Simulation summary

aluminium fluoride (AlF3), fluorine recoil atom, α-AlF3 (PKA with 2 bonded Al), 176 atoms, 0 K, recoil ~3° off [-1010], angle to closest bond 78°, closest approach of the path 0.2 Å to the F atom 3.4 Å ahead by r²SCAN molecular dynamics (remark: not checked against measurements) -> threshold displacement energy (for any lasting damage) 19.7 eV, threshold displacement energy (for a Frenkel pair, not necessarily of the struck atom) 19.7 eV
antimony(III) telluride (Sb2Te3), tellurium recoil atom, tetradymite structure, site with 6 Sb neighbours, 140 atoms, T = 0 K, r2SCAN+rVV10 lattice, knock-on along [0.61 -1 0.39 -0.08] at 37° to the closest bond direction, path passing 1.6 Å from the Te atom 4.0 Å ahead by r²SCAN molecular dynamics (remark: not checked against measurements; an atom ends near the limit at which its site counts as vacant) -> threshold displacement energy (for a Frenkel pair, not necessarily of the struck atom) 19.7 eV
cubic silicon carbide (SiC) in No. 216, carbon recoil atom, [-0.2 -1 -0.57] recoil in a 184-atom cell at 0 K, 4-fold Si coordination, launched 29° from the vector to a bonded neighbour, initial line of flight passing 0.9 Å from the Si atom 1.6 Å ahead by r²SCAN molecular dynamics (remark: not checked against measurements; the damage lies in a narrow window, as a stronger kick left none) -> threshold displacement energy (for any lasting damage) 34.2 eV, threshold displacement energy (for a Frenkel pair, not necessarily of the struck atom) 77.5 eV